substitutional In at a lattice site 0.7 Å below the stepped Ir(211) surface, In relaxes off the site
functional: rev-vdW-DF2
z(In) − z(top atoms of clean surface): 0.03 angstrom
off-centre displacement of the indium atom: 0.80 angstrom
nearest In–Ir separation: 2.78 angstrom
AIM atomic charge q_In: 0.72 e
greatest distance moved by a host atom: 0.07 angstrom